Computed values

With r²SCAN, we obtain for fluorine incorporated in place of oxygen in an amorphous oxide of In, Ga and Zn in the atomic ratio 5:1:6 (O site with Ga–O = 1.90 Å, Zn–O = 1.97, 2.12 Å and In–O = 2.11 Å before defect formation) (remark: a learned potential made the glass; not checked against measurements; one site in one model) a Fermi level, counted upwards from the conduction band minimum, at which the ion takes two electrons and parts into a neutral O vacancy and a distant ion (charge +1) of 0.88 eV.
Calculations on H at an O vacancy near the interface of a HfO2/SiO2 stack on Si(001) (a-SiO2 region, 0.1 Å from interface 1 (top face of Si(001) facing SiO2)) with r²SCAN (remark: one site in one model; the same calculation in HSE06 missed its lab check) yield a +1/-1 trap level above the silicon valence band edge of 0.58 eV.
Calculations on an In atom (bonded to 4 O at 2.12 to 2.16 Å and 1 S at 2.48 Å; bonded to the added S; 0.8 Å into the amorphous InGaZnO4 from the interface) at an O vacancy with added S (charge 0; 1.5 Å into the amorphous InGaZnO4 from the interface) in a stack of amorphous SiO2 on amorphous InGaZnO4 with HSE06 ΔSCF (remark: atoms' shifts narrowly missed their lab check; one small model of the interface) yield an In 3d core-level shift (CLS) referenced to the same atom in the defect-free cell of 0.07 eV.
With PBEsol ΔSCF on r2SCAN geometries, we obtain for the Ca–N complex (Ca_Hf–N_O) in monoclinic hafnium oxide (charge +3, on the O site with 3 Hf at 2.04 to 2.14 Å, atom: Ca with 6 O at 2.17 to 2.43 Å, part of the defect) (remark: such values missed their lab check, which had only other elements) a Ca 2p BE shift referenced to the calcium-on-hafnium defect with charge -2 of 1.76 eV.
With r2SCAN+rVV10, we obtain for t-phase (P42/nmc) Hf0.5Zr0.5O2 with Al and Sc dopants on 3.12% and 3.12% of the cation sites and compensating vacancies on 1.56% of the O sublattice (fully relaxed, single Hf15Zr15AlScO63 SQS) a mean bond length at Sc sites of 2.162 Å.
With optB86b-vdW on r2SCAN geometries, we obtain for Ta migration by the vacancy mechanism in RuSi (Pm-3m) (on Si's site, paired with a vacancy of Si) (remark: not checked against measurements; activation energies built on it missed their lab check) a barrier to long-range 3D migration of 4.23 eV and an E_saddle,max (solute hops) − E_min (solute–vacancy pair) of 4.23 eV.
Calculations on the dissociation of adsorbed NH3 into adsorbed NH2 and H on Ru(10-15) with 1.8 preadsorbed Cp ligands per nm² (slab area 1.69 × 10⁻¹⁴ cm² per cell) with RPBE//rev-vdW-DF2 (remark: the clean surface's cell may differ in width) yield a ΔEa,app (covered − clean), with gas-phase reference states of 0.51 eV.
With HSE06 on r2SCAN geometries, we obtain for substitutional O on the P site at the P core of the undissociated 60° dislocation in indium phosphide (InP) (F-43m) (Burgers vector 1/2⟨110⟩, line along ⟨110⟩, glide plane (111), core structure: glide set, with a 5/7 ring and a single period, one defect per 16.7 Å of line) (remark: the same calculation in r2SCAN missed its lab check in Si; includes the potential of a charged line, which depends on the cell) a segregation energy to the dislocation for charge state +1, sign chosen so that positive means attraction of 1.90 eV.
Calculations on the attack of aqueous HBr that severs the Zn–O bond of Zn(OH)(H2O)2–OZn(OH)(H2O)2 (a molecular model of indium, gallium, zinc or tin oxides such as IGZO or ITO) (extra explicit H2O: 3, etchant: 1 mol/L, preassociated, pathway: metal binds incoming ligand first) with r2SCAN-D4/SMD//B3LYP-D4 (remark: this method missed its lab check; the metal has fewer neighbors than in many solids, so may react far more easily than its film; the metal may hold too few waters; ωB97M-V's barriers on metals are below measured ones; forms with a further bridge, which can be much lower, were left out) yield a ΔG‡(25 °C, largest rise from reactants or any earlier minimum) of 43.1 kJ mol⁻¹ and a decadic logarithm of the Eyring–Polanyi rate per bond in s⁻¹ at 25 °C with the pre-formed etchant complex at 1 mol dm⁻³ of 5.2.
With r2SCAN+rVV10, we obtain for the polar Pca2₁ phase of ZrO2 with 6.25 cat.% La and compensating vacancies on 1.56% of O sites ((001) film with εxx = εyy = +1% in the film plane, one Zr30La2O63 SQS supercell, all polar units switched together via the tetragonal phase) (remark: the tetragonal structure is distorted) a cell volume per cation at the saddle point of 35.14 Å^3 and a calculated bandgap (at the transition state) of 3.9 eV.
Calculations on an O atom (of a hydroxyl; neighbours Ga at 1.95 Å (which has 4 O), In at 2.23 Å (6 O); H at 0.982 Å; 0.98 Å from the defect) at an O vacancy holding two H (charge +2; as one H on metal and a hydroxyl; the missing O was bonded to 1 In and 2 Ga; nearest metals Ga at 1.8 Å, Ga at 1.9 Å, In at 2.3 Å, Ga at 3.1 Å and Ga at 3.3 Å) in amorphous In-Ga-O with In:Ga = 1:5 with r2SCAN ΔSCF (remark: a learned potential made the glass; without the cell's charged background, about 0.2 eV higher per unit of positive charge) yield an O 1s core-level binding energy shift relative to the O average in the defect-free film of 1.16 eV.
Calculations on the aqueous oxidation of the Si-Sb bond of SiH2(OH)-SbH2 (a cluster model of antimony-doped silicon) by H2O2 with F⁻ (3 further explicit H2O molecules, [etchant] 1 M, preassociated, alternative path, multistep oxidation pathway) with LC-ωPBE-D3(BJ)/SMD//B3LYP-D4 (remark: this method missed its lab check; a structure keeps a stray imaginary mode) yield a ΔG‡(25 °C, largest rise from reactants or any earlier minimum) of 100.5 kJ mol⁻¹.
Calculations on the band of the bend of OH bonded to Si (mixed with the bend of CH bonded to two C and Hf; Si-O stretch of OH bonded to Si; the lower in wavenumber of 2 such; one mode per cell) at the reacting site before the step O-Hf(C5H5)2Cl* + H2O → O-Hf(C5H5)2(OH)* + HCl (earlier: HfCp2Cl2 binds at O-H and loses Cl as HCl) on α-cristobalite SiO2(101) with 4.9 single silanols per nm² (1.6 nm² cell) with GGA-PBEsol (remark: such values missed their lab check in r2SCAN+rVV10) yield an ω_harm of 866 1/cm.
With B3LYP-D4/C-PCM with no outer waters, we obtain for aqueous [Ni(NH2OH)(OH)(H2O)4]⁺ (octahedral, triplet, ligand bound by 1 amine N, protonated at O on N; ligand, in any protonation state: hydroxylamine) a Ni–N_amine bond distance of 2.102 Å, a bond length R(Ni–OH) of 2.012 Å and a d(Ni–OH2) of 2.129 Å.
Calculations on Zn-Ti co-doped h-BN-like AlN (16.7% Zn, 16.7% Ti of cation sites), constrained to be planar (epitaxially strained to the (0001) plane of the wurtzite phase at -2% biaxial strain, single Al32Zn8Ti8N48 SQS) with LDA (remark: not checked against measurements) yield a total energy difference with respect to the wurtzite-phase film of 453.7 meV per formula unit.
Calculations on thermal atomic layer deposition of Ni on Ni(111) using Ni(CH2CHCH2)2, O2 and NH3, pulsed in that order (doses: 10 Pa for 2 s then 100 Pa for 10 s then 100 Pa for 10 s, with 5 s purges) with a mean-field microkinetic model on r2SCAN+rVV10//rev-vdW-DF2 (worse than guessing on published processes) (remark: this model missed its lab check; the model has no sink for the precursor's carbon, so any that stays limits growth; saturation is unsure, as dense layers rebuild the surface; self-limited growth) yield a net areal density of Ni atoms added per cycle at 300 °C of 2.4 atoms/nm².
With optB86b-vdW on r2SCAN geometries, we obtain for vacancy-assisted Mn migration in niobium nitride (NbN) (P-6m2) (substituting for Nb, as a complex with a vacant Nb site) (remark: not checked against measurements) a solute–vacancy binding enthalpy at 0 K (positive when the pair is bound) of 0.10 eV.
With r²SCAN, we obtain for Nb_Zn-doped MgZnO2 (Pmc21) at 12.5% site fraction, 2.6×10²¹ Nb/cm³ (chemically ordered alloy, neutral supercell dopants, host r2SCAN lattice constants, m site symmetry, SOC neglected) (remark: not checked against measurements; the host is distorted throughout the cell; another form is close in energy, and other methods may prefer it) a magnetic moment per dopant atom of 1 Bohr magnetons, a magnetic moment of the niobium atom of 0.78 Bohr magnetons and a spin moment on the atoms adjacent to Nb of 0.03 Bohr magnetons.
With DD-PBE0 on HSE06 geometries, we obtain for interstitial Rh in 4H-silicon carbide (4H polytype, charge state +1, S = 1, approximate C_3v symmetry) (remark: the ground state is unsure) a total net spin on carbon atoms of 0.54 electrons, a total net spin on rhodium atoms of 1.05 electrons and a total net spin on silicon atoms of 0.40 electrons.
With LAK on r2SCAN geometries, we obtain for an In atom (bonded to 6 O at 2.06 to 2.59 Å) in amorphous indium gallium zinc oxide with an atomic ratio of In:Ga:Zn = 1:2:1 (defect-free quenched configuration #8) (remark: such values missed their lab check, which had only other elements; a learned potential made the glass) a ¹¹⁵In nuclear quadrupole coupling constant (C_Q) of 210 MHz.
With r2SCAN with a full core hole, we obtain for an O atom (neighbours Ga at 1.78 Å (which has 4 O), Ga at 1.97 Å (6 O), Ga at 2.00 Å (6 O)) in amorphous form of Ga2O3 (defect-free quenched configuration #8, spectral broadening 1 eV, measured ZnO peak used as the energy calibration standard) (remark: such values missed their lab check; a learned potential made the glass) an oxygen K-edge XAS onset (0.25 Mb cross-section threshold) of 532.06 eV, an O K-edge XAS intensity-weighted average energy (IWAE, 528–548 eV) of 538.94 eV, an O K-edge XAS peak position (1st of 3 peaks) of 535.0 eV, an energy of the 2nd of 3 peaks in the O K-edge XANES of 539.4 eV and an E_peak (O K-edge absorption, peak 3 of 3) of 546.8 eV.
With RPBE//rev-vdW-DF2, we obtain for the surface reaction CH3OH* → CH2OH* + H* over Rh(211) in the presence of 1.7 adsorbed acac groups per nm² (1.78 nm² cell, acac: acetylacetonate) (remark: the barrier may be too high, as the path starts above the reactants' lowest state; the clean surface's cell may differ in width) a ΔEa,app (covered − clean), with gas-phase reference states of -0.11 eV.
With rev-vdW-DF2//r2SCAN+rVV10, we obtain for the reaction AsH3(g) → AsH2* + H* (dissociative adsorption) at two atoms of one trimer (bare As and bare As) on clean InAs(111)B(2×2) slab (slab model with a 1.92 nm² lateral cell) (remark: r2SCAN+rVV10 missed its lab check on barriers) a ΔE‡ (from the adsorbed state) of 1.74 eV, a transition-state energy relative to the separated reactants of 1.50 eV and an Ea,overall (largest energy increase from any state to a later one) of 1.74 eV.
With LC-ωPBE-D3(BJ)/SMD//B3LYP-D4, we obtain for the Ge-Ge bond-breaking attack of HF2⁻(aq) on the Ge(OH)2F-GeH3 cluster model of germanium (extra explicit waters: 3, etchant: 1 M, mechanism: associative) (remark: this method missed its lab check; the vibrations don't confirm a saddle) a Gibbs free energy of the first transition state (Ge-F bond formation) relative to the separated reactants at 25 °C of 31.9 kJ mol⁻¹.